Simulation summary

Bi1 Sc1 Te1 Y1 (space group R3m)
functional: r²SCAN+rVV10
CIELAB lightness L*: 67
CIELAB a*: 4
color parameter b*: 0.00
chroma (C*$_{ab}$): 4